Simulation summary

- ThSF2 (Pmmn): r2SCAN bulk modulus B 126 GPa